Simulation summary

TeSe3O (P1, no. 1), nitrogen-on-oxygen substitution, site 1a at 0.33 0.8 0.02 | r2SCAN+rVV10 with HSE06 band edges (remark: further charges may be stable) | zero phonon line (electron capture at charge 0) 1.57 eV | relaxation energy (electron capture at charge 0) 0.53 eV | mean phonon energy (electron capture at charge 0) 16 meV | lower bound on the Huang Rhys factor (electron capture at charge 0) 33.5 | classical barrier to nonradiative capture (electron capture at charge 0) 0.51 eV | emission peak if radiative (electron capture at charge 0) 1.04 eV
MoxTa1−xSe2 (x = 0.25) (P63/mmc, no. 194), random solid solution | r2SCAN+rVV10 | volume 22 Å³ per atom
K2ThSeS2 (C2/m, no. 12), barium-on-potassium substitution, site 2d at 0 0.5 0.5, in the growth that favours it most | r2SCAN+rVV10 with HSE06 band edges (remark: further charges may be stable) | formation energy with Fermi level at valence band top (charge +1) -2.46 eV
Ba2ZnN2 (I4/mmm, no. 139), self-trapped hole polaron | r²SCAN (remark: no self-trapped carrier was found) | trapping energy 0.00 eV
Cu2InAlS4 (100) (I-42m, no. 121), top layer 2 S, then Cu2InAl | r²SCAN | outer atoms move out from slab middle (S) -0.10 Å
Mg3ZnO4 (211) (P-43m, no. 215), top layer half a layer of Mg2O2, then MgZnO2, from the bulk band edges | r²SCAN | electron affinity 2.8 eV
CsCdAsSe3 (P21/c, no. 14), cesium vacancy, in the growth that favours it most | r2SCAN+rVV10 with HSE06 band edges (remark: further charges may be stable) | formation energy with Fermi level in mid gap 0.51 eV
MgxCu1−xWO4 (x = 0.5) (P2/c, no. 13), random solid solution | r²SCAN | mean nearest neighbour distances (Mg–O) 2.10 Å | mean nearest neighbour distances (Cu–O) 2.09 Å
rhombohedral B4C, aluminum-on-carbon substitution, site 3a at 0 0 0 | r2SCAN with HSE06 band edges | transition level above valence band (+1/0) 1.10 eV | transition level below conduction band (+1/0) 1.43 eV | transition level above valence band (0/-1) 2.04 eV | transition level below conduction band (0/-1) 0.49 eV
YInO3 (P63cm), O vacancy, site 6c at 0.31 0 0.1, in the growth that favours it most | r2SCAN with HSE06 band edges (remark: further charges may be stable) | formation energy with Fermi level at valence band top (charge +2) -3.92 eV | formation energy with Fermi level at valence band top (charge +1) -1.13 eV | formation energy with Fermi level at valence band top (charge 0) 1.73 eV
MgHgZn2S4 (I-42m, no. 121), nitrogen-on-sulfur substitution | HSE06 | transition level above valence band (+3/+1) 0.36 eV | transition level below conduction band (+3/+1) 2.32 eV | transition level above valence band (+1/-1) 0.72 eV | transition level below conduction band (+1/-1) 1.96 eV
sulvanite Cu3NbS4, native copper interstitial | r2SCAN with HSE06 band edges | transition level above valence band (+1/0) 2.00 eV | transition level below conduction band (+1/0) 0.63 eV
SiSeS (Cmmm), Al on Si's site, in the growth that favours it most | r2SCAN+rVV10 with HSE06 band edges (remark: further charges may be stable) | formation energy with Fermi level at valence band top (charge 0) 0.73 eV | formation energy with Fermi level at valence band top (charge -1) 1.82 eV
YBi2ScO6 (11-20) (R3, no. 146), top layer O, then O, O and YBi2Sc, from the bulk band edges | HSE06 | electron affinity 2.5 eV
ferroelectric LiNbO3, native lithium interstitial | HSE06 (remark: further charges may be stable) | emission width at 300 K (hole capture at charge 0) 0.58 eV
NH4CsF2 (Pnma), S on F's site, site 4c at 0.26 0.25 0.5 | r2SCAN with HSE06 band edges (remark: further charges may be stable) | transition level above valence band (+3/+1) 2.37 eV | transition level below conduction band (+3/+1) 5.35 eV | transition level above valence band (+1/0) 3.14 eV | transition level below conduction band (+1/0) 4.58 eV | transition level above valence band (0/-1) 4.33 eV | transition level below conduction band (0/-1) 3.39 eV
β-Si3N4, complex of a carbon-on-silicon substitution and the silicon vacancy | HSE06 (remark: the host may rearrange around C_Si–v_Si(-2); C_Si–v_Si can rearrange into a lower defect; v_Si can rearrange into a lower defect) | binding energy (positive if they attract) (Fermi level at mid-gap) 1.41 eV
Zr6ON (10-11) (R-3, no. 148), top layer half a layer of O, then Zr | r²SCAN | outer atoms move out from slab middle (O) -0.23 Å
YSc2Zn (112) (Immm, no. 71), top layer Sc, then YZn | r²SCAN | surface energy 1.2 J/m²
pyroxene CaZnGe2O6, lithium-on-zinc substitution, in the growth that favours it most | r2SCAN with HSE06 band edges (remark: further charges may be stable) | formation energy with Fermi level at valence band top (charge 0) 2.23 eV | formation energy with Fermi level at valence band top (charge -1) 3.21 eV
PbFCl-type CaClF (113), top layer Cl, then Ca, from the bulk band edges | r²SCAN | ionization potential 7.4 eV
ZnAl2GeN4 (I-42m, no. 121), gallium-on-germanium substitution, in equilibrium with the phases into which the crystal would decompose | r2SCAN with HSE06 band edges (remark: further charges may be stable) | formation energy with Fermi level at valence band top (charge +1) 2.55 eV | formation energy with Fermi level at valence band top (charge 0) 2.36 eV | formation energy with Fermi level at valence band top (charge -1) 3.25 eV
rock-salt TmAs (110), top layer TmAs, then TmAs | r²SCAN | work function 4.0 eV
DyFe2Ge2 (001) (I4/mmm, no. 139), top layer half a layer of Dy, then Ge | r²SCAN | surface energy 1.6 J/m²